Computed values

With HISS, we obtain for Ag$_4$CuCo$_3$ (P3m1) a magnetic moment of 0.77 μB/atom.
Calculations on ScLaSrO$_4$ (I4mm) with MACE-MPA-0 (machine-learned potential) yield a formation energy of -3.41 eV/atom.
Calculations on Al$_3$InN$_2$As$_2$ (Cm) with MACE-MPA-0 (machine-learned potential) (remark: doubtful: it relaxed to a cell whose proportions differ from the given one's by over 8%; without LO-TO splitting) yield a highest zone-center phonon of 574 cm-1.
With DFT-r2SCAN, we obtain for Sn$_7$Ge$_5$Si$_2$ (Cm) a volume of 28.2 Å³/atom.
With DFT-r2SCAN, we obtain for NdSCl (P4/nmm) (remark: without LO-TO splitting) a highest zone-center phonon of 300 cm-1.
With DFT-r2SCAN, we obtain for Bi$_4$InAlSe$_8$ (P2/m) (+1% [100] uniaxial strain) a lattice constant a of 7.649 Å, a lattice constant b of 3.849 Å, a lattice constant c of 13.15 Å, a density of 6.908 g/cm³, a mean distance to the nearest neighbour of 2.711 Å and a shortest distance from In to its first shell of neighbours of 2.750 Å.
With TASK, we obtain for LaNaCs$_2$F$_6$ (I4/m) a calculated band gap of 8.66 eV.
With DFT-PBEsol, we obtain for In$_3$Rh$_4$Sc (R-3m) a bulk modulus of 172 GPa.
Calculations on PbTiP2O8 (C2/m, #12) with DFT-PBEsol (remark: doubtful) yield a hole mass (harmonic mean over directions) of 2.160 m_e.
Calculations on Zn$_2$Pd$_8$P (C2/m) with DFT-PBEsol yield a formation energy of -0.40 eV/atom.
Calculations on Sc$_5$C (R-3m) with DFT-r2SCAN yield a formation energy of -0.27 eV/atom.
Calculations on YAuO2 (P63/mmc) (+1.5% uniaxial strain along [11-20]) with HSE06@PBE yield a calculated band gap of 3.33 eV.
With WC, we obtain for Fe3Zn (Fm-3m) a magnetic moment of 1.67 μB/atom.
With MACE-MPA-0 (machine-learned potential), we obtain for GaPdGd (P-62m) a bulk modulus of 84 GPa.
With HISS, we obtain for Ir$_3$Mn (Cmcm) a calculated band gap of 0.00 eV.
With DFT-HSE06, we obtain for CsNaPdSi2 (P-6m2) an electron effective mass of 0.36 m_e.